Simulation summary

When orthorhombic MgAl$_2$SiN$_4$ (space group #31) is calculated with r²SCAN+rVV10, the calculated density is 3.22 g/cm^3, the energy above the convex hull of competing phases is 4 meV per atom and the cohesive energy is 5.71 eV atom⁻¹.
We ran r²SCAN+rVV10 on tetragonal LiSrN (space group #131) and found that its calculated density is 3.37 g/cm^3, its energy above the convex hull of competing phases is -16 meV per atom and its cohesive energy is 3.43 eV atom⁻¹.
When hexagonal ordered Hf$_{0.5}$Zr$_{0.5}$N (space group #194) is calculated with DFT-r2SCAN, the calculated density is 10.40 g/cm^3, the cohesive energy is 7.38 eV atom⁻¹ and the density of states at the Fermi energy is 0.061 per eV per atom.
In the lab, HfO2 (phase not stated) shows a density of 10.1 g/cm³ and a cohesive energy of 7.98 eV per atom (atomization enthalpy at 298 K, from measured heats, thermochemical cycle). We ran DFT-r2SCAN on cotunnite HfO$_2$ and found that its calculated density is 11.76 g/cm^3, its energy above the convex hull of competing phases is 116 meV per atom and its cohesive energy is 7.70 eV atom⁻¹.
We ran DFT-r2SCAN on trigonal Mg$_3$Fe$_8$Al (space group #156) and found that its calculated density is 5.39 g/cm^3, its energy above the convex hull of competing phases is 174 meV per atom, its cohesive energy is 3.73 eV atom⁻¹ and its density of states at the Fermi energy is 0.64 per eV per atom.
When hexagonal Pt$_{13}$Ag$_3$ (space group #187) is calculated with DFT-r2SCAN, the calculated density is 19.05 g/cm^3, the energy above the convex hull of competing phases is 60 meV per atom, the cohesive energy is 5.12 eV atom⁻¹ and the density of states at the Fermi energy is 0.98 per eV per atom.
We ran DFT-r2SCAN on ThIr3B2 (space group P6/mmm) and found that its calculated density is 16.49 g/cm^3, its energy above the convex hull of competing phases is 23 meV per atom, its cohesive energy is 7.36 eV atom⁻¹ and its density of states at the Fermi energy is 0.31 per eV per atom.
We ran r²SCAN+rVV10 on orthorhombic MgCd$_2$S$_3$ (space group #44) and found that its calculated density is 3.96 g/cm^3, its energy above the convex hull of competing phases is 21 meV per atom and its cohesive energy is 3.35 eV atom⁻¹.
When tetragonal FeGeSbO$_6$ (space group #102) is calculated with r²SCAN+U, the calculated density is 6.10 g/cm^3 and the energy above the convex hull of competing phases is 8 meV per atom.
When Cu2HgGeTe3Se (space group Cm) is calculated with r²SCAN+rVV10, the calculated density is 6.68 g/cm^3, the energy above the convex hull of competing phases is 14 meV per atom and the cohesive energy is 3.07 eV atom⁻¹.
We ran DFT-r2SCAN on Mg2NiIn8 (space group P4/mmm) and found that its calculated density is 6.79 g/cm^3, its energy above the convex hull of competing phases is 35 meV per atom, its cohesive energy is 2.56 eV atom⁻¹ and its density of states at the Fermi energy is 0.41 per eV per atom.
When monoclinic NiAu$_2$GeO$_4$ (space group #10) is calculated with r²SCAN+U, the calculated density is 10.26 g/cm^3 and the energy above the convex hull of competing phases is 22 meV per atom.
We ran r²SCAN+rVV10 on tetragonal ordered Cd$_{0.75}$Zn$_{0.25}$S (space group #121) and found that its calculated density is 4.70 g/cm^3, its energy above the convex hull of competing phases is 8 meV per atom and its cohesive energy is 3.07 eV atom⁻¹.
In the lab, CuAl (body-centered orthorhombic) shows a density of 5.13 g/cm³. When cubic CuAl (space group #221) is calculated with DFT-r2SCAN, the calculated density is 5.82 g/cm^3, the energy above the convex hull of competing phases is 69 meV per atom, the cohesive energy is 3.91 eV atom⁻¹ and the density of states at the Fermi energy is 0.26 per eV per atom.
As measured, V2Si (phase not stated) has a density of 5.48 g/cm³ (288 to 298 K). When orthorhombic V$_2$Si (space group #62) is calculated with DFT-r2SCAN, the calculated density is 5.41 g/cm^3, the energy above the convex hull of competing phases is 40 meV per atom, the cohesive energy is 5.21 eV atom⁻¹ and the density of states at the Fermi energy is 0.25 per eV per atom.
When tetragonal Ti$_2$Si (space group #140) is calculated with DFT-r2SCAN, the calculated density is 4.44 g/cm^3, the energy above the convex hull of competing phases is -1 meV per atom, the cohesive energy is 5.39 eV atom⁻¹ and the density of states at the Fermi energy is 0.43 per eV per atom.